According to HSE06@PBE, ZrO$_2$ (zirconium(IV) oxide) (P4$_2$/nmc) (uniaxial strain ∥ [001]: +1%) has a calculated E$_g$^dir of 6.225 eV. Experimentally, ZrO2 (tetragonal, P42/nmc) has a smallest direct gap of 5.87 eV (film, nanostructure, 5 nm layers in Al2O3 nanolaminate, Al2O3 absorption subtracted, optical transmission and reflection).

According to GGA-PBE, beta-lithium orthophosphate (under biaxial strain of -1.5% in the (100) plane) has a lowest zone-centre optic mode frequency (negative when imaginary) of 162.0 1/cm, an average high-frequency dielectric constant of 2.541 and a n$_∞$ (orientational average) of 1.594. As measured, unstrained Li3PO4 (lithiophosphate, Pmn21) has a refractive index of 1.557 (at 589 nm, middle principal value).

At the HSE06@PBE level, Mg$_3$AsH$_3$ (Pm$\bar{3}$m) shows a calculated energy band gap of 2.79 eV.

According to GGA-PBEsol, Sb$_2$S (Cmce) (at 4 GPa) has a first-shell Sb bond distance (max.) of 3.135 angstrom and a volume strain ε$_V$ of -7.202 %.

According to GGA-PBE, TiCu$_2$Al (P4/mmm) has a formation energy from the elements of -0.18 eV per atom.

At the PET-OMat-S (machine-learned potential) level, BaSrCoNiO5 (Pmmm) (at 6 GPa) shows a mean atomic volume of 12.8 Å³ per atom.

According to RPBE, MgZn$_2$Se$_3$ (Imm2) (uniaxial strain ∥ [001]: +4.5%) has a hole conductivity effective mass (directional harmonic mean) of 0.322 m₀, a strain energy per atom of 6.468 meV atom⁻¹ and an applied uniaxial stress (σ > 0 for tension) of 1.905 GPa.

At the rev-vdW-DF2 level, Sn$_3$As$_5$ (R3m) (at 1 GPa) (remark: doubtful) shows an electronic density of states near the Fermi level (within about 0.2 eV) of 0.297 states/eV per atom.